[DFT-r2SCAN] RhAl (CsCl prototype), Σ5 (310)[001] symmetric tilt GB, Ge on Rh site, one solute atom per 0.84 nm² (remark: not checked against measurements): Rice-Wang change in the work of separation per solute atom (negative if embrittling) (solute at its most stable site on either fracture surface) = -2.37 eV, change in the work of separation per area (solute at its most stable site on either fracture surface) = -0.45 J/m², free-surface segregation energy from a substitutional site in bulk RhAl (negative if bound) (solute at its most stable site on either fracture surface) = -4.61 eV
[DFT-PBEsol] Mg at the Σ13 (431)[-111] symmetric tilt grain boundary in fcc Cu, one solute atom per 0.98 nm² (remark: only its sign in r2SCAN was checked against measurements): Rice-Wang change in the work of separation per solute atom (negative if embrittling) (solute at its most stable site on either fracture surface) = -0.17 eV
[DFT-r2SCAN] Bi segregant at the Σ3 (112)[1-10] STGB in bcc Mo, one solute atom per 0.73 nm² (remark: only its sign was checked against measurements): Rice-Wang change in the work of separation per solute atom (negative if embrittling) (solute at its most stable site on either fracture surface) = -4.05 eV, change in the work of separation per area (solute at its most stable site on either fracture surface) = -0.89 J/m²
[RPBE] Mo substituting for Si at the coincidence interface of C54 TiSi₂(001) with Si-terminated 3C-SiC(111), one solute atom per 0.59 nm², matched at 3:7 surface cells, rotated by 10.7°, SiC strained by 1.6% and 1%, with a the shortest axis and c the longest (remark: the same calculation in r2SCAN missed its lab check; an idealized interface, with no sites tried inside the SiC; includes a transfer of charge that parted faces wouldn't have): Rice-Wang change in the work of separation per solute atom (negative if embrittling) (solute on the SiC fracture surface) = 2.74 eV
[DFT-r2SCAN] Mg at the Ir(111)/TiN(111) coincidence interface with N-terminated TiN, one solute atom per 1.02 nm², matched at 16:13 surface cells, rotated by 13.9°, TiN strained by 0.8% and 0.8% (remark: this method missed its lab check; an idealized interface, with no sites tried inside the TiN): Rice-Wang change in the work of separation per solute atom (negative if embrittling) (solute on the Ir fracture surface) = -0.79 eV, change in the work of separation per area (solute on the Ir fracture surface) = -0.12 J/m²
[DFT-PBEsol] Mn solute at the (11-24)[1-100] symmetrical tilt grain boundary in hcp Ru, one solute atom per 0.65 nm² (remark: only its sign in r2SCAN was checked against measurements): Rice-Wang change in the work of separation per solute atom (negative if embrittling) (solute at its most stable site on either fracture surface) = -0.69 eV
[DFT-r2SCAN] NiAl (CsCl prototype), Σ3 (111)[1-10] symmetric tilt GB, C interstitial, one solute atom per 0.57 nm² (remark: not checked against measurements; the fracture surfaces are metastable): Rice-Wang change in the work of separation per solute atom (negative if embrittling) (solute at its most stable site on either fracture surface) = -0.64 eV, change in the work of separation per area (solute at its most stable site on either fracture surface) = -0.18 J/m², free-surface segregation energy from an interstitial site in bulk NiAl (negative if bound) (solute at its most stable site on either fracture surface) = -1.96 eV
[DFT-PBEsol] Ni at the Rh/TaN coincidence phase boundary, (111) plane of Rh against the Ta-terminated (0001) plane of WC-type TaN, one solute atom per 1.00 nm², matched at 16:13 surface cells, rotated by 13.9°, TaN strained by 1.5% and 1.5% (remark: the same calculation in r2SCAN missed its lab check; an idealized interface, with no sites tried inside the TaN; the conductor would break within itself first): Rice-Wang change in the work of separation per solute atom (negative if embrittling) (solute on the TaN fracture surface) = -0.16 eV
[DFT-r2SCAN] Cr at the coincidence interface of Cu(111) with Ta-terminated WC-type TaN(0001), one solute atom per 0.66 nm², matched at 4:3 surface cells, rotated by 30°, TaN strained by -0.6% and -0.6% (remark: this method missed its lab check; an idealized interface, with no sites tried inside the TaN; the host has moments that may be an artifact; the conductor would break within itself first): Rice-Wang change in the work of separation per solute atom (negative if embrittling) (solute on the TaN fracture surface) = -0.31 eV, change in the work of separation per area (solute on the TaN fracture surface) = -0.07 J/m²
[DFT-r2SCAN] Si-site S at the symmetric tilt grain boundary with (114) boundary plane and [1-10] tilt axis in C11b MoSi₂, one solute atom per 0.81 nm² (remark: not checked against measurements; the fracture surfaces are metastable; the host has moments that may be an artifact): Rice-Wang change in the work of separation per solute atom (negative if embrittling) (solute left where the cleavage finds it) = -1.64 eV, change in the work of separation per area (solute left where the cleavage finds it) = -0.32 J/m²
[DFT-r2SCAN] Ag at the Σ3 (112)[1-10] symmetric tilt grain boundary in fcc Rh, one solute atom per 0.71 nm² (remark: only its sign was checked against measurements): Rice-Wang change in the work of separation per solute atom (negative if embrittling) (solute at its most stable site on either fracture surface) = -1.09 eV, change in the work of separation per area (solute at its most stable site on either fracture surface) = -0.25 J/m²
[RPBE] substitutional Sn on the Si site at the Si-terminated CoSi₂(111)/β-Si₃N₄(0001) coincidence interface, one solute atom per 0.49 nm², matched at 4:1 surface cells, rotated by 0°, Si3N4 strained by -1.2% and -1.2% (remark: the same calculation in r2SCAN missed its lab check; an idealized interface, with no sites tried inside the Si3N4; depends on the coverage, as the cell is narrow; the fracture surfaces are metastable; includes a transfer of charge that parted faces wouldn't have): Rice-Wang change in the work of separation per solute atom (negative if embrittling) (solute on the Si3N4 fracture surface) = -0.97 eV
[DFT-PBEsol] Mn substituting for Ni at the Σ3 (111)[1-10] symmetric tilt boundary in fluorite NiSi₂, one solute atom per 0.88 nm² (remark: not checked against measurements): Rice-Wang change in the work of separation per solute atom (negative if embrittling) (solute at its most stable site on either fracture surface) = -1.30 eV
[DFT-PBEsol] cobalt at the coincidence interface joining Rh(111) to bcc Ta(110), one solute atom per 0.75 nm², matched at 6:5 surface cells, rotated by 19.5°, Ta strained by -0.4% and -2.4% (remark: the same calculation in r2SCAN missed its lab check; an idealized interface, with no sites tried inside the Ta; the conductor would break within itself first): Rice-Wang change in the work of separation per solute atom (negative if embrittling) (solute on the Ta fracture surface) = 0.16 eV
[DFT-r2SCAN] molybdenum substituted for titanium at the (131) twin boundary in C54-structured TiSi₂, one solute atom per 0.73 nm², with a the shortest axis and c the longest (remark: not checked against measurements): Rice-Wang change in the work of separation per solute atom (negative if embrittling) (solute at its most stable site on either fracture surface) = -0.15 eV, change in the work of separation per area (solute at its most stable site on either fracture surface) = -0.03 J/m², free-surface segregation energy from a substitutional site in bulk TiSi2 (negative if bound) (solute at its most stable site on either fracture surface) = -0.07 eV
[RPBE] W-site Mo at the symmetric tilt grain boundary with (103) boundary plane and [010] tilt axis in C11b WSi₂, one solute atom per 1.00 nm² (remark: not checked against measurements): Rice-Wang change in the work of separation per solute atom (negative if embrittling) (solute at its most stable site on either fracture surface) = -0.18 eV